Calculated properties

Task: estimate the r2SCAN+U result for MnFe₂Sb₂(PO₄)₆ (No. 148).
Answer: theoretical band gap 2.89 eV

Task: estimate the HSE result for NaPb₂CeTe₄ (No. 10).
Answer: theoretical band gap 1.60 eV